SiH3N(CH3)2 adsorbate on a tetragonal MoSi2(112) slab with Si termination and a pre-existing Cl adlayer of 8.1 atoms nm⁻², periodic surface cell of 1.24 square nanometres / r²SCAN+rVV10//rev-vdW-DF2 (remark: the same calculation in rev-vdW-DF2 missed its lab check on clean surfaces; the surface itself rearranges; the layer has a lower arrangement that the search missed; may include a further rebuilding of the surface) / adsorption energy (negative values indicate binding) -0.53 eV
4H-silicon carbide, Hg dopant on a Si site (Hg_{Si}), 4H polytype, -2 charge state, Si site with 4 C neighbors at 1.89–1.90 Å / DFT (r2SCAN) / C Bader charge (mean of 4 atoms, 2.2 Å from defect centre) -2.47 e / Si Bader charge (mean of 11 atoms, 3.1 Å from defect centre) 2.75 e
bare (110)-oriented Mo, band of the symmetric Mo-O stretch of OH bonded to three Mo (one mode per cell) at the reacting site before the step OH* → O* + H* (earlier: OH is adsorbed alone), slab model with a cell area of 1.1 nm² / rev-vdW-DF2 / average length of the bonds undergoing the stretching vibration 2.178 Å
AlN (aluminum nitride), Hf dopant on an Al site (Hf_{Al}), charge -1, spin 1, about Cs symmetry, nucleus: Al with 4 N at 1.90 to 1.94 Å, 2.9 Å from the atom with the most spin, mean of 2 alike / DD-PBE0 on HSE06 geometries (remark: the ground state is unsure; the isotropic part lacks core polarization) / ²⁷Al isotropic hyperfine coupling constant 9.29 MHz / ²⁷Al anisotropic hyperfine constant b (A∥ = a + 2b) 5.01 MHz
amorphous SiO2 with 4.1 OH per nm², reaction (O)2Zr(NMe2)2* + H2O → (O)2Zr(NMe2)(OH)* + HNMe2 (co-reactant's ligand exchange; following O-H* + Zr(NMe2)4 → O-Zr(NMe2)3* + HNMe2 and then O-H* + O-Zr(NMe2)3* → (O)2Zr(NMe2)2* + HNMe2; the grafted Zr is bonded to two O and one OH of the surface), 1.45 nm² cell / r²SCAN+rVV10 (remark: one patch of a glass that a learned potential made) / product bond length r(Zr–O) for the newly formed bond 2.02 Å / product bond length r(H–O) for the newly formed bond 0.99 Å
amorphous Ga-Zn oxide (Ga:Zn = 2:1), Ga atom (bonded to 4 O; 3.03 Å from the defect) at interstitial H (charge -1; as H on metal; nearest metals Ga at 1.6 Å, Ga at 2.7 Å, Zn at 2.8 Å, Zn at 3.0 Å and Ga at 3.0 Å) / LAK on r²SCAN geometries (remark: such values missed their lab check; a learned potential made the glass; usually not the lowest form at this charge; includes a lasting rearrangement of the glass; the sign means little, as η is near 1) / ⁷¹Ga quadrupolar coupling constant C_Q 12.6 MHz
adsorbate-free GaP(110), etch step *GaCl2 + HCl(g) → *GaCl2-Cl + H (on 1 P), where Cl is shared with Ga (HCl splitting its H-Cl bond; once the site has reacted with 2 HCl), in-plane supercell area: 1.25 nm2 / rev-vdW-DF2//r²SCAN+rVV10 (remark: not checked against measurements) / ΔE‡ from an intermediate 1.16 eV / TS energy relative to separated reactants -0.17 eV / barrier for the reverse step, starting from an intermediate 1.55 eV
amorphous HfO2 surface at a coverage of 6.7 OH per nm², N atom (in C11H24HfN3; bonded to 2 C and Hf; one of 2 alike) of reacted HfCp(NMe2)3 (split into C9H17HfN2 (on O) and C2H7N (with H from the slab, with no bond to the surface)), adsorption density 0.84 nm⁻² / r²SCAN ΔSCF on r²SCAN+rVV10 geometries (remark: not checked against measurements; one small patch, and a learned potential made the glass; other products may be lower) / core-level N 1s binding-energy shift relative to N bonded to 2 C and Hf in gaseous HfCp(NMe2)3, a mean over 3 such atoms -1.53 eV / initial-state part of the N 1s shift relative to N bonded to 2 C and Hf in gaseous HfCp(NMe2)3, a mean over 3 such atoms -0.74 eV / screening contribution to the N 1s binding-energy shift relative to N bonded to 2 C and Hf in cyclopentadienyltris(dimethylamido)hafnium vapour, averaged over 3 such atoms -0.79 eV
cyclo[CH(SiH)CHCHCHCH]* -> (Cp)* + SiH* on Si-terminated Mo5Si3(110) / harmonic transition-state theory on r²SCAN+rVV10//rev-vdW-DF2 (remark: the same calculation in rev-vdW-DF2 missed its lab check on barriers) / log10 kf(200 °C) in s⁻¹ 2.7 / log10 kf(300 °C) in s⁻¹ 4.5 / log10 kf(400 °C) in s⁻¹ 5.8 / log10 of the site-normalized backward rate constant in s⁻¹ at unit coverages, 300 °C 6.5
zinc-blende ZnS, Au interstitial (Au_{i}) / DD-RSH-CAM (remark: a lower state may be missing; this method missed its lab check) / most positive stable charge state 1 e / lowest stable net charge -1 e
free-standing (001) slab of monoclinic (P21/c) Hf0.5Zr0.5O2 with 6 cation layers, Hf and Zr in alternate planes, 2×1 cell, bare, doped with 1 Y for Hf and 1 interstitial H per 53 Å² cell, dopants in the middle layers / r²SCAN+rVV10 (remark: not checked against measurements; its sign can depend on which middle layer the dopants took) / change with doping in E_vac(high) − E_vac(low), with high and low denoting the faces as ranked before doping -0.29 eV
Pt(111)/wz-AlN(0001)/Pt(111) heterostructure under short-circuit conditions, 8 cation planes thick, fcc Pt strained to fit the film, single domain, with 1/3 O added for each outermost cation at its top interface, polarized toward the top interface / TASK on r²SCAN+rVV10 geometries (remark: the same calculation in HSE06 missed its lab check; an electrode reconstructed; an interface reacted) / electron barrier height for polarization directed away from the interface 4.35 eV / conduction-band offset from the electrode Fermi level (P toward the interface) 2.89 eV / hole barrier Φh at the interface with negative bound polarization charge 1.62 eV / hole barrier height for polarization directed toward the interface 3.08 eV
bare Ta(110), reaction Cl* + H* → HCl (ligand's removal by adsorbed hydrogen; following HCl → Cl* + H*), 1.23 nm² cell / r²SCAN+rVV10 (remark: not checked against measurements; no saddle was found) / activation energy 3.97 eV
amorphous ternary oxide containing gallium and zinc in a mole ratio of 1 to 5, O atom (bonded to 1 Ga and 3 Zn; 2.94 Å from the defect) at interstitial H (charge +1; as a hydroxyl; nearest metals Zn at 2.5 Å, Zn at 2.5 Å, Zn at 2.6 Å, Zn at 2.8 Å and Zn at 2.9 Å) / DFT (r2SCAN) (remark: not checked against measurements; a learned potential made the glass; includes a lasting rearrangement of the glass; without the cell's charged background, about 0.2 eV higher per unit of positive charge; with the core hole its sign may differ) / initial-state O 1s binding energy relative to the average for oxygen in the defect-free film 0.15 eV / O 1s BE shift (initial state only, same atom, defective minus pristine) 0.32 eV
thermal ALD of NiSi2 on Si-terminated NiSi2(111) using NiCp(NO) and Si2H6 dosed in that order, doses: 10 Pa for 2 s then 100 Pa for 10 s, with 5 s purges / a mean-field microkinetic model on r²SCAN+rVV10//rev-vdW-DF2 (worse than guessing on published processes) (remark: this model missed its lab check; growth from the precursor alone may be false; the model has no sink for the precursor's carbon, so any that stays limits growth; saturation is unsure, as dense layers rebuild the surface; no growth of NiSi2, with solid SiO2 favoured; that may be false, as this functional puts deposition too far uphill; the cycles swing, perhaps falsely, and their mean is taken) / net GPC (Ni, 300 °C) 0.011 atoms/nm² / net GPC (Si, 300 °C) 0.022 atoms/nm²
bcc iron (space group #229), substitutional W atom (W_{Fe}) / DFT-PBEsol / on-site magnetic moment of the solute -0.4 Bohr magnetons / ΔM_tot (defective minus pristine cell) -2.8 Bohr magnetons
Ta(CH3)3Cl2* → Ta(CH3)3Cl* + Cl* over Si-terminated TaSi2(10-12) in the presence of 3.9 N(CH3)2 per nm², periodic surface cell of 1.53 square nanometres / RPBE//rev-vdW-DF2 (remark: it binds differently on the clean surface) / change in transition-state energy from the clean surface, with both energies relative to the gas 1.46 eV
amorphous ternary oxide containing indium and gallium in a mole ratio of 1 to 2, O atom (bonded to 2 In and 2 Ga at 1.87 to 2.36 Å), pristine, quenched model 7 / LAK on r²SCAN geometries (remark: such values missed their lab check; a learned potential made the glass) / NQCC C_Q for ¹⁷O 2.29 MHz
GeO2 (amorphous), reaction Ge-O + NH3 → Ge-NH2 + H-O of one molecule with one Ge-O bond, for one 1.77 Å Ge–O bond chosen for its low-energy transition state, attacked Ge coordinated by 4 O, leaving O by 2 Ge, Ge–O–Ge angle 114° / PBE0-D3(BJ) on r²SCAN+rVV10 geometries (remark: not checked against measurements; a learned potential made the glass) / pre-reactive complex energy relative to the separated reactants (free molecule and empty glass) -0.58 eV
ordered Hf0.5Zr0.5O2 (space group #7), Co dopant on a Hf site (Co_{Hf}), polar orthorhombic phase, Hf and Zr in alternate (001) planes, charge -3, spin 1, about C1 symmetry, nucleus: Zr with 7 O at 1.97 to 2.29 Å, 3.15 Å from the atom with the most spin / hybrid DFT (HSE06) (remark: hardly checked against measurements for such a metal; the isotropic part lacks core polarization) / ⁹¹Zr anisotropic hyperfine coupling constant b (A∥ = a + 2b) 0.84 MHz
an O vacancy near the interface of HfO2 on GaN(0001), 0.8 Å into the amorphous HfO2 from interface 1, the Ga face, (0001), of GaN against HfO2, at a site bonded to 1 Ga + 2 Hf / hybrid DFT (HSE06) (remark: one site in one model; includes a wider rearrangement of the stack; not converged with the cell's size; a lower structure may be missing; this method missed its lab check) / E(+2/0) − EV, with EV of GaN 2.02 eV / distance below the GaN CBM of the Fermi level at which charge states +2 and 0 have equal formation energy 1.19 eV / defect level (+2/0) above EV of a-HfO2 3.02 eV / EC − Et (+2/0, a-HfO2) 2.53 eV
outward hopping of C at the Al termination of NiAl(100), 1.5 C atoms/nm², from the most stable subsurface site within 2.15 Å of the surface to the most stable surface site / r²SCAN+rVV10 on rescaled rev-vdW-DF2 geometries (remark: not checked against measurements; a host atom moved far off its site; metastable, as a structure with a displaced host atom lies lower; a lower minimum on the inner side makes the barrier from there higher; the saddle leads to a state with a displaced host atom; not the effective barrier, as the route passes a lower minimum that would trap the atom) / energy of the saddle point relative to the starting site, without zero-point energy 0.00 eV
aqueous conversion of [Ti(C5H7O2)2(H2O)2]²⁺ (octahedral, singlet, ligand bound by 4 carbonyl O) to [Ti(C5H7O2)(C5H8O2)(OH)(H2O)]²⁺ (octahedral, singlet, ligand bound by 4 carbonyl O, protonated at C), balanced by liquid water; ligand, in any protonation state: acetylacetonate / ωB97M-V/SMD//B3LYP-D4 with 12 explicit outer waters and a learned potential's vibrations (remark: not checked against measurements; unsure by about 10 kJ/mol) / standard-state Gibbs free energy change (25 °C) 14.0 kJ mol⁻¹
gas-phase dissociation IrCp(CO)(thf)⁺ → IrCp(thf)⁺ + CO, thf: tetrahydrofuran / ωB97M-V//ωB97X-D3(BJ) (remark: not checked against measurements) / E_diss at 0 K 2.19 eV
Si (silicon), defect pair of a Cl interstitial and a substitutional As atom (Cl_{i}–As_{Si}), total magnetization (μB): 0 for q = +2, 1 for q = +1 / HISS (remark: one charge is never the lowest (negative U); the pair isn't bound at some charges; such values missed their lab check) / FWHM at 0 K of the luminescence from electron capture by a centre of charge +2 0.11 eV / PL FWHM (0 K, hole capture, initial charge +1) 0.21 eV
RhCl3/Rh(100) / RPBE//rev-vdW-DF2 (remark: the same calculation in rev-vdW-DF2 missed its lab check; a pose with a barely broken bond is lower; some starts fell apart, so it may be short-lived) / adsorption energy (negative values indicate binding) -3.51 eV / ΔEf (vs. Rh(s), HCl(g), H2(g)) -1.29 eV
a shorted capacitor of tetragonal (P42/nmc) Hf0.5Zr0.5O2 (100) between Ir(110) electrodes, 8 cation planes thick, ordered alloy, clamped to the polar phase's lattice, pseudocubic indices, fourfold axis in the plane along the polar phase's long axis, fcc Ir strained to fit the film, abrupt single-domain model / RPBE on r²SCAN+rVV10 geometries (remark: not checked against measurements) / E(capacitor) − E(same capacitor, polar film) 31 meV per formula unit / contribution of both interfaces and the field to the energy difference from the polar capacitor -0.31 J m⁻²
β-Si3N4(0001) with 6.0 NH2 and 6.0 NH per nm², one impact of a neutral 25 eV Ar atom, incident along the normal, aimed at a point 0.1 Å from the highest Si atom, on a line that passes 0.52 Å from H 0.9 Å above the top and 0.98 Å from N at the top, slab at 0 K, at the moment of the greatest force on the projectile / RPBE on r²SCAN geometries (remark: not checked against measurements; one trajectory, not a mean) / potential energy V (zero for the slab at rest with the projectile far away) 15.76 eV
H elimination from cyclo[C(CH3)CH2CH2CH2CH]* to cyclo[C(CH3)CH2CH2CHCH]* + H* on HfSi(210) with Si termination (axes b < c < a) / RPBE//rev-vdW-DF2 (remark: not checked against measurements) / reaction energy at infinite separation of the adsorbed species 0.70 eV
TiAlN2 (space group I41/amd), I migration by the interstitial mechanism, at rest I takes a site of N and pushes that atom out, in the fastest direction, within the (001) plane, under 1 bar of I2, as if the solution stayed dilute and no compound formed / r²SCAN + harmonic transition-state theory (remark: not checked against measurements; the small cell strains the interstitial, raising its energy; the small cell strains the saddle, raising its energy; one saddle of the network is mostly a move of host atoms, with an assumed prefactor; a lower path may have been missed; reaching this path from the most stable site may cost more) / log₁₀ of the permeability Φ (atoms m⁻¹ s⁻¹) at 100 °C -235.2 / log₁₀ of the permeability Φ (atoms m⁻¹ s⁻¹) at 400 °C -123.1 / log₁₀ of the permeability Φ (atoms m⁻¹ s⁻¹) at 800 °C -70.9
ScAl7N8 (space group Cm), Pt on Al's site, an ordered alloy, on the 2a site with 4 N neighbours at a mean 1.91 Å / DFT (r2SCAN) / dNN(Pt–N) at q = +3 1.90 Å / displacement of Pt from the lattice site in charge state +3 0.35 Å / dNN(Pt–N) at q = +2 1.97 Å / displacement of Pt from the lattice site in charge state +2 0.35 Å / dNN(Pt–N) at q = 0 2.10 Å / displacement of Pt from the lattice site in charge state 0 0.36 Å
thermal Cp2Co + H2O2 ALD process for Co on the Co(0001) surface, doses: 10 Pa for 2 s then 100 Pa for 10 s, with 5 s purges / a mean-field microkinetic model on optB88-vdW//rev-vdW-DF2 (worse than guessing on published processes) (remark: this model missed its lab check; the model has no sink for the precursor's carbon, so any that stays limits growth) / ALD window lower temperature limit, 50–400 °C scan 325 °C